Calculated properties

With r2SCAN+rVV10, we obtain for one Zr atom adsorbed on clean p(2×2)-reconstructed Si(100) with asymmetric dimers (remark: may depend on the cell and k-mesh) a distance to the nearest Si atom (at the easiest hop's saddle) of 2.52 Å, a height above the clean surface's outermost atom (at the easiest hop's saddle) of 1.17 Å, a Bader charge (at the easiest hop's saddle) of 1.12 e and a magnitude of its Hirshfeld spin moment (at the easiest hop's saddle) of 1.12 μB.